First-principles data

[r²SCAN] chalcopyrite zinc germanium arsenide (110) surface in I4̄2d, tetragonal: surface energy σ = 0.71 J m⁻²
[r²SCAN] Mg2Ag6Ga3 in P-1, (011) surface: surface energy σ = 0.86 J m⁻²
[r²SCAN] intermetallic Cr₃Ni₁₂Zn (100) surface in P4/mmm, tetragonal: surface energy σ = 2.45 J m⁻²
[r²SCAN] intermetallic YZnAl (101̄2) surface in P6₃/mmc, hexagonal: surface energy σ = 1.11 J m⁻²
[r²SCAN] Ba3Pb2(BO3)3Br in C2221, (010) surface: surface energy σ = 0.54 J m⁻²
[r²SCAN] calcium silver fluoride CaAgF₄ in I4/mcm, tetragonal, (112) surface: surface energy σ = 0.56 J m⁻²
[r²SCAN] chalcopyrite ZnGeSb₂ (001) surface in I4̄2d, tetragonal (remark: may be polar): surface energy σ = 0.64 J m⁻²
[r2SCAN+rVV10] barium cadmium arsenide Ba₂CdAs₂ in Cmc2₁, orthorhombic, (021) surface (remark: may be polar): surface energy σ = 0.74 J m⁻²